Calculated properties

When P on Si's site next to a vacancy of Si in alpha-quartz SiO2 (P3221) (net spin 1 μB at charge -2 and 0 μB at charge -3, in a metastable form at charge -3) is calculated with DFT (r2SCAN) (remark: one charge is never the lowest (negative U); an unsure charge correction; one vibration describes it poorly; such values missed their lab check), the S$_{HR}$ in charge state -2, from the geometry of charge state -3 is 44, the effective mode energy in charge state -2, one-dimensional -2/-3 configuration coordinate is 20 meV, the S$_{HR}$ in charge state -3, from the geometry of charge state -2 is 72, the effective mode energy in charge state -3, one-dimensional -2/-3 configuration coordinate is 21 meV and the emission FWHM at 0 K for hole capture in charge state -3 is 0.51 eV.